First-principles data

With r2SCAN+rVV10//rev-vdW-DF2, we obtain for the reaction Mo((CH3)3CN)2(N(CH3)2)2(g) + 12 HCOOH(g) → Mo(s) + 24 CO(g) + 27 H2(g) + 2 N2(g) (remark: this method missed its lab check, putting depositions too far uphill) a reaction energy (electronic) of 38.63 eV, a Δ_rG at 200 °C, p_i = 1 bar for every gas of 5.92 eV, a Δ_rG at 300 °C, p_i = 1 bar for every gas of 0.52 eV and a Δ_rG at 400 °C, p_i = 1 bar for every gas of -4.92 eV.

With RPBE//rev-vdW-DF2, we obtain for the reaction 1/2 [RuF5]2(g) + 5/4 SiH4(g) → Ru(s) + 5/4 SiF4(g) + 5/2 H2(g) (remark: this method missed its lab check, putting depositions too far uphill) a reaction energy (electronic) of -9.33 eV, a Δ_rG at 200 °C, p_i = 1 bar for every gas of -10.45 eV, a Δ_rG at 300 °C, p_i = 1 bar for every gas of -10.66 eV and a Δ_rG at 400 °C, p_i = 1 bar for every gas of -10.88 eV.

With optB88-vdW//rev-vdW-DF2, we obtain for the reaction 1/2 Co2(CO)8(g) + 4 SiH2I2(g) → CoSi2(s) + 2 SiI4(g) + 4 CO(g) + 4 H2(g) (remark: this method missed its lab check, putting depositions too far uphill) a reaction energy (electronic) of 1.65 eV, a Δ_rG at 200 °C, p_i = 1 bar for every gas of -1.69 eV, a Δ_rG at 300 °C, p_i = 1 bar for every gas of -2.32 eV and a Δ_rG at 400 °C, p_i = 1 bar for every gas of -2.94 eV.

With RPBE//rev-vdW-DF2, we obtain for the reaction NbCp(CO)4(g) + Si2H6(g) → NbSi2(s) + 5/3 CH3CCH(g) + 4 CO(g) + 13/6 H2(g) (remark: this method missed its lab check, putting depositions too far uphill) a reaction energy (electronic) of 3.52 eV, a Δ_rG at 200 °C, p_i = 1 bar for every gas of -0.62 eV, a Δ_rG at 300 °C, p_i = 1 bar for every gas of -1.42 eV and a Δ_rG at 400 °C, p_i = 1 bar for every gas of -2.21 eV.

Calculations on the reaction [RuCl2(CO)3]2(g) + 10 SiH3Cl(g) → Ru2Si3(s) + 7 SiCl2(g) + 6 CO(g) + 15 H2(g) with rev-vdW-DF2 (remark: this method missed its lab check, putting depositions too far uphill) yield a reaction energy (electronic) of 8.90 eV, a Δ_rG at 200 °C, p_i = 1 bar for every gas of -2.87 eV, a Δ_rG at 300 °C, p_i = 1 bar for every gas of -5.06 eV and a Δ_rG at 400 °C, p_i = 1 bar for every gas of -7.25 eV.

Calculations on conversion of one IrF6(g) with 3 HCHO(g) to Ir(s), releasing 3 CO(g) and 6 HF(g) with optB88-vdW//rev-vdW-DF2 (remark: this method missed its lab check, putting depositions too far uphill) yield a reaction energy (electronic) of -4.49 eV, a Δ_rG at 200 °C, p_i = 1 bar for every gas of -7.99 eV, a Δ_rG at 300 °C, p_i = 1 bar for every gas of -8.69 eV and a Δ_rG at 400 °C, p_i = 1 bar for every gas of -9.39 eV.

Calculations on the reaction 3 Ir(Me-amd)(CO)2(g) + 5/3 Si3H8(g) → Ir3Si5(s) + 3 CH3CHNCH3(g) + 3 HCN(g) + 6 CO(g) + 49/6 H2(g) (Me-amd: N,N'-dimethylacetamidinate) with RPBE//rev-vdW-DF2 (remark: this method missed its lab check, putting depositions too far uphill) yield a reaction energy (electronic) of 3.10 eV, a Δ_rG at 200 °C, p_i = 1 bar for every gas of -7.39 eV, a Δ_rG at 300 °C, p_i = 1 bar for every gas of -9.28 eV and a Δ_rG at 400 °C, p_i = 1 bar for every gas of -11.18 eV.

With RPBE//rev-vdW-DF2, we obtain for the reaction 10/3 RhAl(s) + [RhCl(CO)2]2(g) → 4/3 Al2O3(s) + 2/3 AlCl3(s) + 16/3 Rh(s) + 4 C(s) (remark: this method missed its lab check, putting depositions too far uphill) a reaction energy (electronic) of -6.31 eV, a Δ_rG at 200 °C, p_i = 1 bar for every gas of -4.34 eV, a Δ_rG at 300 °C, p_i = 1 bar for every gas of -3.94 eV and a Δ_rG at 400 °C, p_i = 1 bar for every gas of -3.55 eV.

With optB88-vdW//rev-vdW-DF2, we obtain for the reaction 1/2 NiSi(s) + SiH2I2(g) → 1/2 NiSi2(s) + 1/2 SiI4(g) + H2(g) (remark: not checked against measurements) a reaction energy (electronic) of -0.04 eV, a Δ_rG at 200 °C, p_i = 1 bar for every gas of -0.22 eV, a Δ_rG at 300 °C, p_i = 1 bar for every gas of -0.26 eV and a Δ_rG at 400 °C, p_i = 1 bar for every gas of -0.29 eV.

With RPBE//rev-vdW-DF2, we obtain for the reaction 1/2 [RhCl(CO)2]2(g) + 1/4 [AlH(CH3)2]2(g) → Rh(s) + 1/2 Al(CH3)Cl2(g) + 2 CO(g) + 1/2 CH4(g) (remark: this method missed its lab check, putting depositions too far uphill) a reaction energy (electronic) of 0.39 eV, a Δ_rG at 200 °C, p_i = 1 bar for every gas of -1.19 eV, a Δ_rG at 300 °C, p_i = 1 bar for every gas of -1.50 eV and a Δ_rG at 400 °C, p_i = 1 bar for every gas of -1.80 eV.

With r2SCAN+rVV10//rev-vdW-DF2, we obtain for the reaction Ti(CH3CH(CH3)O)4(g) + 9/4 [Al(CH3)2Cl]2(g) → Al3Ti(s) + 3/2 AlCl3(g) + 4 CH3C(CH3)O(g) + 3 CH3CCH(g) + 19/2 H2(g) (remark: this method missed its lab check, putting depositions too far uphill) a reaction energy (electronic) of 19.55 eV, a Δ_rG at 200 °C, p_i = 1 bar for every gas of 8.14 eV, a Δ_rG at 300 °C, p_i = 1 bar for every gas of 6.21 eV and a Δ_rG at 400 °C, p_i = 1 bar for every gas of 4.28 eV.

With r2SCAN+rVV10//rev-vdW-DF2, we obtain for the reaction 11 Al3Ti(s) + Ti(CH3)2Cp2(g) → 12 TiC(s) + 33 Al(s) + 8 H2(g) (remark: this method missed its lab check, putting depositions too far uphill) a reaction energy (electronic) of -3.95 eV, a Δ_rG at 200 °C, p_i = 1 bar for every gas of -10.24 eV, a Δ_rG at 300 °C, p_i = 1 bar for every gas of -11.15 eV and a Δ_rG at 400 °C, p_i = 1 bar for every gas of -12.06 eV.

With RPBE//rev-vdW-DF2, we obtain for the reaction 21 NiSi(s) + NiCp2(g) → 11 Ni2Si(s) + 10 SiC(s) + 5 H2(g) (remark: this method missed its lab check, putting depositions too far uphill) a reaction energy (electronic) of -2.12 eV, a Δ_rG at 200 °C, p_i = 1 bar for every gas of -4.80 eV, a Δ_rG at 300 °C, p_i = 1 bar for every gas of -5.16 eV and a Δ_rG at 400 °C, p_i = 1 bar for every gas of -5.50 eV.

Calculations on the reaction Ni(dmap)2(g) + 2 SiH3Cl(g) → NiSi(s) + 2 CH3N(CH3)CH2C(CH3)O(g) + SiCl2(g) + 4 H2(g) (dmap: 1-dimethylamino-2-propoxide) with optB88-vdW//rev-vdW-DF2 (remark: this method missed its lab check, putting depositions too far uphill) yield a reaction energy (electronic) of 1.41 eV, a Δ_rG at 200 °C, p_i = 1 bar for every gas of -2.04 eV, a Δ_rG at 300 °C, p_i = 1 bar for every gas of -2.66 eV and a Δ_rG at 400 °C, p_i = 1 bar for every gas of -3.28 eV.

With rev-vdW-DF2, we obtain for the reaction Co(iPr-dad)2(g) + SiH3N(CH3)2(g) → CoSi(s) + 2 CH3CH(CH3)NCCHNC(CH3)CH3(g) + CH3NCH2(g) + 4 H2(g) (iPr-dad: 1,4-diisopropyl-1,4-diazabutadiene) (remark: this method missed its lab check, putting depositions too far uphill) a reaction energy (electronic) of 3.76 eV, a Δ_rG at 200 °C, p_i = 1 bar for every gas of -0.57 eV, a Δ_rG at 300 °C, p_i = 1 bar for every gas of -1.31 eV and a Δ_rG at 400 °C, p_i = 1 bar for every gas of -2.06 eV.

Calculations on the reaction Ru(Me-amd)2(CO)2(g) + 1/2 Si2H6(g) → RuSi(s) + 2 CH3NCCH2(g) + 2 HCN(g) + 2 CO(g) + 9/2 H2(g) (Me-amd: N,N'-dimethylacetamidinate) with r2SCAN+rVV10//rev-vdW-DF2 (remark: this method missed its lab check, putting depositions too far uphill) yield a reaction energy (electronic) of 8.21 eV, a Δ_rG at 200 °C, p_i = 1 bar for every gas of 1.07 eV, a Δ_rG at 300 °C, p_i = 1 bar for every gas of -0.18 eV and a Δ_rG at 400 °C, p_i = 1 bar for every gas of -1.43 eV.

Calculations on the reaction Mo3Si(s) + MoO2Cl2(g) → MoCl2(s) + SiO2(s) + 3 Mo(s) with RPBE//rev-vdW-DF2 (remark: this method missed its lab check, putting depositions too far uphill) yield a reaction energy (electronic) of -2.01 eV, a Δ_rG at 200 °C, p_i = 1 bar for every gas of -0.79 eV, a Δ_rG at 300 °C, p_i = 1 bar for every gas of -0.56 eV and a Δ_rG at 400 °C, p_i = 1 bar for every gas of -0.33 eV.

With rev-vdW-DF2, we obtain for the reaction 31 Ni(tmeda)Cl2(g) + 12 SiCl4(g) + 55 H2(g) → Ni31Si12(s) + 31 tmeda(g) + 110 HCl(g) (tmeda: tetramethylethylenediamine) (remark: this method missed its lab check, putting depositions too far uphill) a reaction energy (electronic) of 34.74 eV, a Δ_rG at 200 °C, p_i = 1 bar for every gas of -5.89 eV, a Δ_rG at 300 °C, p_i = 1 bar for every gas of -13.73 eV and a Δ_rG at 400 °C, p_i = 1 bar for every gas of -21.50 eV.

Calculations on the reaction 7/3 IrAl(s) + IrCl(CO)3(g) → Al2O3(s) + 1/3 AlCl3(s) + 10/3 Ir(s) + 3 C(s) with r2SCAN+rVV10//rev-vdW-DF2 (remark: this method missed its lab check, putting depositions too far uphill) yield a reaction energy (electronic) of -9.87 eV, a Δ_rG at 200 °C, p_i = 1 bar for every gas of -8.20 eV, a Δ_rG at 300 °C, p_i = 1 bar for every gas of -7.87 eV and a Δ_rG at 400 °C, p_i = 1 bar for every gas of -7.54 eV.

With r2SCAN+rVV10//rev-vdW-DF2, we obtain for the reaction 7/3 AlH3(N(CH3)3)(g) + 1/4 [CuCl]4(g) → CuAl2(s) + 1/3 AlCl3(g) + 7/3 N(CH3)3(g) + 7/2 H2(g) (remark: this method missed its lab check, putting depositions too far uphill) a reaction energy (electronic) of -1.66 eV, a Δ_rG at 200 °C, p_i = 1 bar for every gas of -3.78 eV, a Δ_rG at 300 °C, p_i = 1 bar for every gas of -4.19 eV and a Δ_rG at 400 °C, p_i = 1 bar for every gas of -4.60 eV.

Calculations on the reaction TaCp(CO)4(g) + Si2H6(g) → TaSi2(s) + 5/2 C2H4(g) + 4 CO(g) + 1/2 H2(g) with optB88-vdW//rev-vdW-DF2 (remark: this method missed its lab check, putting depositions too far uphill) yield a reaction energy (electronic) of 2.30 eV, a Δ_rG at 200 °C, p_i = 1 bar for every gas of -1.06 eV, a Δ_rG at 300 °C, p_i = 1 bar for every gas of -1.76 eV and a Δ_rG at 400 °C, p_i = 1 bar for every gas of -2.44 eV.

Calculations on the reaction Ta(N(CH3)2)5(g) + 3 Al(CH3)3(g) → Al3Ta(s) + 5 CH3NCH2(g) + 2 C2H6(g) + 5 CH4(g) with rev-vdW-DF2 (remark: this method missed its lab check, putting depositions too far uphill) yield a reaction energy (electronic) of 1.16 eV, a Δ_rG at 200 °C, p_i = 1 bar for every gas of -3.78 eV, a Δ_rG at 300 °C, p_i = 1 bar for every gas of -4.74 eV and a Δ_rG at 400 °C, p_i = 1 bar for every gas of -5.69 eV.

Calculations on the reaction MoH2Cp2(g) + 2/3 Si3H8(g) → MoSi2(s) + CpH(g) + 5/2 C2H2(g) + 19/6 H2(g) with optB88-vdW//rev-vdW-DF2 (remark: this method missed its lab check, putting depositions too far uphill) yield a reaction energy (electronic) of 3.76 eV, a Δ_rG at 200 °C, p_i = 1 bar for every gas of 0.22 eV, a Δ_rG at 300 °C, p_i = 1 bar for every gas of -0.45 eV and a Δ_rG at 400 °C, p_i = 1 bar for every gas of -1.13 eV.

With r2SCAN+rVV10//rev-vdW-DF2, we obtain for the reaction Ni(CH2CHCH2)Cp(g) + Si2H6(g) → NiSi2(s) + CpH(g) + CH3CHCH2(g) + 2 H2(g) (remark: this method missed its lab check, putting depositions too far uphill) a reaction energy (electronic) of -2.53 eV, a Δ_rG at 200 °C, p_i = 1 bar for every gas of -3.57 eV, a Δ_rG at 300 °C, p_i = 1 bar for every gas of -3.79 eV and a Δ_rG at 400 °C, p_i = 1 bar for every gas of -4.01 eV.

With rev-vdW-DF2, we obtain for the reaction 3 Rh(acac)(CO)2(g) + 2 Si2H6(g) → Rh3Si4(s) + 3 CH3CCH(g) + 3 CH2CO(g) + 6 CO(g) + 9/2 H2(g) + 3 H2O(g) (acac: acetylacetonate) (remark: this method missed its lab check, putting depositions too far uphill) a reaction energy (electronic) of 7.54 eV, a Δ_rG at 200 °C, p_i = 1 bar for every gas of -3.22 eV, a Δ_rG at 300 °C, p_i = 1 bar for every gas of -5.26 eV and a Δ_rG at 400 °C, p_i = 1 bar for every gas of -7.29 eV.

Calculations on the reaction 20/3 Al3Sc(s) + Sc(acac)3(g) → 5 Al4C3(s) + 2 Sc2O3(s) + 11/3 ScH2(s) + 41/6 H2(g) (acac: acetylacetonate) with r2SCAN+rVV10//rev-vdW-DF2 (remark: this method missed its lab check, putting depositions too far uphill) yield a reaction energy (electronic) of -22.09 eV, a Δ_rG at 200 °C, p_i = 1 bar for every gas of -26.09 eV, a Δ_rG at 300 °C, p_i = 1 bar for every gas of -26.38 eV and a Δ_rG at 400 °C, p_i = 1 bar for every gas of -26.70 eV.

Calculations on the reaction IrCl(CO)3(g) + 2 Al(CH3)3(g) → IrAl(s) + Al(CH3)2Cl(g) + 3 CO(g) + 4 CH3(g) with r2SCAN+rVV10//rev-vdW-DF2 (remark: this method missed its lab check, putting depositions too far uphill) yield a reaction energy (electronic) of 5.23 eV, a Δ_rG at 200 °C, p_i = 1 bar for every gas of 1.58 eV, a Δ_rG at 300 °C, p_i = 1 bar for every gas of 0.92 eV and a Δ_rG at 400 °C, p_i = 1 bar for every gas of 0.27 eV.

With r2SCAN+rVV10//rev-vdW-DF2, we obtain for the reaction 17/4 TaSi2(s) + Ta(N(CH3)2)5(g) → 5/4 Si3N4(s) + 19/4 SiC(s) + 21/4 TaC(s) + 15 H2(g) (remark: this method missed its lab check, putting depositions too far uphill) a reaction energy (electronic) of -9.14 eV, a Δ_rG at 200 °C, p_i = 1 bar for every gas of -19.64 eV, a Δ_rG at 300 °C, p_i = 1 bar for every gas of -21.14 eV and a Δ_rG at 400 °C, p_i = 1 bar for every gas of -22.68 eV.

Calculations on the reaction 1.321 NbSi2(s) + NbI5(g) → 0.4643 Nb5Si3(s) + 5/4 SiI4(g) with rev-vdW-DF2 (remark: this method missed its lab check, putting depositions too far uphill) yield a reaction energy (electronic) of -0.12 eV, a Δ_rG at 200 °C, p_i = 1 bar for every gas of -0.29 eV, a Δ_rG at 300 °C, p_i = 1 bar for every gas of -0.32 eV and a Δ_rG at 400 °C, p_i = 1 bar for every gas of -0.35 eV.

Calculations on the reaction 5 Al(CH3CH(CH2)CH3)3(g) + TaF5(g) → Ta(s) + 5 Al(CH3CH(CH2)CH3)2F(g) + 5/2 CH3CH(CH3)CH3(g) + 5/2 CH3C(CH2)CH3(g) with rev-vdW-DF2 (remark: this method missed its lab check, putting depositions too far uphill) yield a reaction energy (electronic) of -1.75 eV, a Δ_rG at 200 °C, p_i = 1 bar for every gas of -5.14 eV, a Δ_rG at 300 °C, p_i = 1 bar for every gas of -5.82 eV and a Δ_rG at 400 °C, p_i = 1 bar for every gas of -6.49 eV.

Calculations on the reaction 2 CoCp2(g) + 5 Al(CH3)3(g) + 35/2 H2(g) → Co2Al5(s) + 10 C2H4(g) + 15 CH4(g) with r2SCAN+rVV10//rev-vdW-DF2 (remark: this method missed its lab check, putting depositions too far uphill) yield a reaction energy (electronic) of -15.24 eV, a Δ_rG at 200 °C, p_i = 1 bar for every gas of -12.63 eV, a Δ_rG at 300 °C, p_i = 1 bar for every gas of -12.65 eV and a Δ_rG at 400 °C, p_i = 1 bar for every gas of -12.58 eV.

With r2SCAN+rVV10//rev-vdW-DF2, we obtain for the reaction Rh(acac)3(g) + 5 AlH(CH3)2(g) → RhAl(s) + 4 AlH2(CH3)(g) + 3 CH2CCHCCH(g) + 3 HCHO(g) + 3 CO(g) + 9 H2(g) (acac: acetylacetonate) (remark: this method missed its lab check, putting depositions too far uphill) a reaction energy (electronic) of 24.31 eV, a Δ_rG at 200 °C, p_i = 1 bar for every gas of 10.72 eV, a Δ_rG at 300 °C, p_i = 1 bar for every gas of 8.46 eV and a Δ_rG at 400 °C, p_i = 1 bar for every gas of 6.20 eV.